{"compound": "SiH2(NEt2)2 adsorbed on Si(111), with one CH3 on each top Si atom", "system": "0.65 intact molecules per nm²", "method": "r²SCAN+rVV10", "minimum non-bonding H···H separation, adsorbate to surface [Å]": 2.24}